First-principles data

crystal & symmetry & theory & theoretical band gap [eV] \\
\hline
CdGeTeO6 & P-31c & r2SCAN & 2.8 \\
monoclinic Na$_3$K$_2$P$_3$O$_{10}$ & #15 & HSE06 & 6.3 \\
monoclinic AmGa$_2$Cl$_8$ & #13 & r²SCAN+rVV10 & 0.7 \\
rhombohedral CuSbTe$_2$ & #166 & HSE06 & 0.0 \\
tetragonal GaPt$_{12}$Mg$_3$ & #123 & r2SCAN & 0.0 \\
monoclinic WCoGdNaO$_6$ & #4 & HSE06 & 3.7 \\
triclinic Li$_3$VO$_4$·8H$_2$O & #1 & HSE06 & 5.8 \\
RbNaAgAs & P21/m & HSE06 & 1.4 \\
O3-FeNaO$_2$ & - & r²SCAN+U & 1.9 \\
rhombohedral YCaSe$_2$ & #166 & r²SCAN+rVV10 & 0.0 \\
orthorhombic Al$_{10}$Os$_2$Lu & #63 & r2SCAN & 0.0 \\
tetragonal Pt$_4$La$_4$Sr & #87 & r2SCAN & 0.0 \\
Na2PuSnTe4 & P2/m & HSE06 & 0.0 \\
cubic YbLiCs$_2$At$_6$ & #225 & r²SCAN+rVV10 & 0.0 \\
rhombohedral Ru$_3$Y$_3$Ce & #160 & r2SCAN & 0.0 \\
triclinic WLuO$_4$Cl & #2 & HSE06 & 4.8 \\